crystal, symmetry, system, method, result
PdSe (palladium monoselenide), "P6₃/mmc, hexagonal", -, r2SCAN, formation enthalpy -0.30 eV/atom
Th-Tc-Al compound Th₂TcAl₃, "P6₃/mmc, hexagonal", -, r2SCAN, calculated band-gap energy 0.00 eV
α′-digallium trisulfide (101̄) surface, "Cc, monoclinic", -, r2SCAN, γ_surf 0.50 J/m²
scheelite hafnium germanate (001) surface, -, -, r2SCAN, IP 7.88 eV
Zr₂N₂Se, "P6₃/mmc, hexagonal", -, r2SCAN, bulk modulus K 160 GPa
Tc-Fe-Al compound Tc₂FeAl₃, "Pmmm, orthorhombic", (110) surface plane, r2SCAN, γ_surf 1.62 J/m²
9R-barium manganese trioxide, "R3̄m, rhombohedral", -, r²SCAN+U, rigidity modulus 68 GPa; Young's modulus 170 GPa
yttrium zirconium nitride (Y₃Zr₂N₄), "P3̄m1, trigonal", -, the RPA on formation and cohesion (on r²SCAN's orbitals), atomisation energy per atom within the random phase approximation (RPA) 6.50 eV/atom